Li₂In₅ [P4/mbm] by r²SCAN → first-neighbor distance r(Li–In) 3.02 Å, nearest-neighbour In–In distance 3.03 Å